r2SCAN+rVV10 predicts that the reaction [C2H5S]* + Ru(EtCp)2 → EtCp* + [C2H5S]Ru(EtCp) (Ru(EtCp)2 = bis(ethylcyclopentadienyl)ruthenium) at a full inhibitor layer of diethyl sulfide (bound by Et2S → C2H5S* + C2H5*; 2.2 per nm²) on bare TiN(100) slab (1.78 nm² of surface per supercell) (remark: not checked against measurements) has a ΔE, separated reactants → adsorbed products of 0.75 eV.
r2SCAN+rVV10 predicts that the reaction [C4H9S]* + MoCl5 → Cl* + [C4H9S]MoCl4 at a full inhibitor layer of butanethiol (bound by BuSH → C4H9S* + ½ H2; 7.0 per nm²), less one molecule per cell, on bare Rh(111) (0.99 nm² cell) (remark: not checked against measurements; r2SCAN+rVV10's magnetism here may be an artefact; the reference layer relaxed to a lower form) has a ΔE$_{rxn}$ (separated reactants → separated products) of 0.78 eV.